DFT results

Within r2SCAN+rVV10, YMn2PN (space group Cmcm) is found to have a formation energy from the elements of -1.1 eV atom⁻¹.
Within SevenNet-0 (machine-learned potential), Li2TlAsSe4 (space group I-42m) (remark: doubtful: it relaxed to a cell whose proportions differ from the given one's by over 8%) is found to have a formation energy from the elements of -0.6 eV atom⁻¹.
Fe2Co3Ni4 (space group C2/m) was studied in r2SCAN+rVV10, where its formation energy from the elements equals -0.1 eV atom⁻¹.
Within N12, Y3Sb2Se (space group P-3m1) (remark: doubtful: it includes the strain energy of another functional's geometry) is found to have a formation energy from the elements of -1.2 eV atom⁻¹.
Co2ZrGe2 (space group I4/mmm) was studied in hybrid DFT (HSE06) (remark: doubtful: it includes the strain energy of another functional's geometry), where its formation energy from the elements equals -0.3 eV atom⁻¹.
SrCaInN (space group Cmcm) was studied in PET-MAD-S 1.6 (machine-learned potential), where its formation energy from the elements equals -0.8 eV atom⁻¹.
NiAgAl3 (space group R3m) was studied in hybrid DFT (HSE06) (remark: doubtful: it includes the strain energy of another functional's geometry), where its formation energy from the elements equals 0.0 eV atom⁻¹.
Within DFT (LDA), PbBi2Te2Se2 (space group P2/m) (remark: doubtful: it includes the strain energy of another functional's geometry) is found to have a formation energy from the elements of -0.3 eV atom⁻¹.
Within hybrid DFT (HSE06), Bi2Se3O10 (space group C2/c) (remark: doubtful: it includes the strain energy of another functional's geometry) is found to have a formation energy from the elements of -0.9 eV atom⁻¹.
Within DFT (r2SCAN), Pd2Cd3In3 (space group Amm2) is found to have a formation energy from the elements of -0.3 eV atom⁻¹.
Ti2PtSiGe (space group Pmc2_1) was studied in PET-MAD-S 1.6 (machine-learned potential), where its formation energy from the elements equals -0.8 eV atom⁻¹.
Au3Al3SeS5 (space group Cm) was studied in r2SCAN+SOC, where its formation energy from the elements equals -0.8 eV atom⁻¹.
tetragonal scheelite bismuth vanadium tetraoxide was studied in hybrid DFT (HSE06), where its formation energy from the elements equals -2.0 eV atom⁻¹.
A sheet of Sn2HfF8 (space group C2/m) (1 layer) was studied in WC (remark: doubtful: it includes the strain energy of another functional's geometry), where its formation energy from the elements equals -3.0 eV atom⁻¹.
Hg2ZnS3 (space group Cmc2_1) was studied in hybrid DFT (HSE06), where its formation energy from the elements equals -0.5 eV atom⁻¹.
Within DFT (LDA), MgCd2CuO4 (space group Cmmm) (remark: doubtful: it includes the strain energy of another functional's geometry) is found to have a formation energy from the elements of -1.3 eV atom⁻¹.